First-principles data

According to PET-OMAD-S (machine-learned potential), the (001) face of MgAl₄ (C2/m) (t_film = 18.7 Å) has a surface energy of 1.16 J/m².

According to PBEsol, ZrWC (P3m1) has a formation energy of -0.39 eV per atom.

At the rVV10 level, N incorporated on the S sublattice in ordered GeS₀.₅Se₀.₅ (Pmn2₁) (1/8 substitution) shows a lattice constant a of 3.745 Å, a lattice constant b of 10.80 Å, a lattice constant c of 4.626 Å, a mean distance from the doped site to its 3 nearest neighbours of 1.963 Å and a change in volume per atom of -1.282 %.

According to r²SCAN, In3AlP4 (Amm2) has a highest zone-centre vibration of the computed cell of 393.2 cm⁻¹.

At the PBE level, the (110) face of half-Heusler MgPtSb (t_film = 6.7 Å) shows a calculated band gap of 0.00 eV.

At the LDA level, a neutral Ge vacancy in SnGeO2 (P4/nmm) (32-atom cell, from the pure elements) (remark: doubtful: it includes the strain energy of another functional's geometry) shows a formation energy of 1.32 eV.

At the PBE level, the (010) face of ordered Ga₀.₅Al₀.₅N (Pmc2₁) (t_film = 16.3 Å) shows an ionization potential of 5.81 eV.

At the PBEsol level, the (010) face of Mn₂Fe₃ (Fmmm) (t_film = 3.9 Å) (remark: doubtful) shows a density of states within about 0.2 eV of the Fermi level of 1.024 states/eV per atom, a spin polarisation near the Fermi level of -12.81 % and a largest spin moment on one atom of 2.610 μB.